Computed values

When Zn2GaSbO6 (R3) is calculated with hybrid DFT (HSE06), the electronic contribution to the dielectric constant is 4.01, the real part of the refractive index is 2.00, the refractive index anisotropy (Δn) is 0.031, the sub-bandgap reflectance is 0.111 and the electronic polarizability is 12.5 Å³ per formula unit.
We ran DFT (r2SCAN) on MgBe2P2 (P-3m1) (at T = 300 K) and found that its frequency below which phonons contribute 50% of κ_L in 100 nm grains is 163 cm-1 and its frequency below which phonons contribute 90% of κ_L in 100 nm grains is 288 cm-1.
When hole transport in Li3PrSb2 (P-3m1) is calculated with hybrid DFT (HSE06), the thermoelectric power (TEP) at 300 K with doping of 1e+18 per cubic centimetre is 46 μV K⁻¹, the thermoelectric power (TEP) at 300 K with doping of 1e+19 per cubic centimetre is 158 μV K⁻¹ and the thermoelectric power (TEP) at 300 K with doping of 1e+20 per cubic centimetre is 50 μV K⁻¹.
When electron transport in Ba2SrWO6 (C2/m) is calculated with HSE06 with spin–orbit coupling, the thermoelectric power (TEP) at 300 K with doping of 1e+18 per cubic centimetre is -520 μV K⁻¹, the thermoelectric power (TEP) at 300 K with doping of 1e+19 per cubic centimetre is -327 μV K⁻¹, the thermoelectric power (TEP) at 300 K with doping of 1e+20 per cubic centimetre is -168 μV K⁻¹ and the thermoelectric power (TEP) at 300 K with doping of 1e+21 per cubic centimetre is -63 μV K⁻¹.
When BaSn2O3 (Cmcm) is calculated with DFT (r2SCAN), the nearest-neighbour bond length d(Sn–O) is 2.05 Å and the nearest-neighbour bond length d(Ba–O) is 2.71 Å.
We ran HSE06 with spin–orbit coupling on electrons in ZrSeS (P3m1) and found that its (PF/τ)_max (300 K) is 25 ×10¹⁰ W/(m K² s), its (PF/τ)_max (600 K) is 69 ×10¹⁰ W/(m K² s) and its (PF/τ)_max (900 K) is 110 ×10¹⁰ W/(m K² s).
We ran hybrid DFT (HSE06) on Ca3Se2S (P-3m1) and found that its electronic contribution to the dielectric constant is 4.83, its real part of the refractive index is 2.20, its refractive index anisotropy (Δn) is 0.005, its sub-bandgap reflectance is 0.140 and its electronic polarizability is 19.9 Å³ per formula unit.
We ran HSE06 with spin–orbit coupling on hole transport in lanthanum dititanate (C2/m) and found that its thermoelectric power (TEP) at 600 K with doping of 1e+18 per cubic centimetre is 788 μV K⁻¹, its thermoelectric power (TEP) at 600 K with doping of 1e+19 per cubic centimetre is 590 μV K⁻¹, its thermoelectric power (TEP) at 600 K with doping of 1e+20 per cubic centimetre is 393 μV K⁻¹ and its thermoelectric power (TEP) at 600 K with doping of 1e+21 per cubic centimetre is 204 μV K⁻¹.